Computed values

1. CuBi (R-3m), on the lattice of CuIn: r²SCAN density of states within about 0.2 eV of the Fermi level 0.313 states/eV per atom, mean Fermi velocity 13.71 10⁵ m/s
2. Ba2NbSnO6 (No. 123): revTPSS (remark: doubtful) density of states within about 0.2 eV of the Fermi level 0.143 states/eV per atom
3. Cu2NBr (No. 5): PBE+D3 (remark: doubtful) density of states within about 0.2 eV of the Fermi level 0.242 states/eV per atom
4. YCu2PS2 (No. 139): rSCAN density of states within about 0.2 eV of the Fermi level 0.842 states/eV per atom